DFT results

Calculations on the etch step (*O)2SiF2 + H(g) → (*O)SiHF2 + *O• (H• breaking the Si-O back bond, from the Si side; once the site has reacted with 1 HF) on amorphous SiO2 with 4.1 OH per nm² (at a site with one Si that starts bonded to F at 1.57, F at 1.58, O at 1.60 and O at 1.61 Å, whose 1.61 Å bond breaks, 1.45 nm² cell) with r2SCAN+rVV10 (remark: not checked against measurements; one patch of a glass that a learned potential made; one site of one small amorphous model; the surface is metastable, as it has a lower form) yield an adsorption energy E_ads before reaction (negative = exothermic) of -0.11 eV and a product energy relative to the separated reactants at the best site found of 1.57 eV.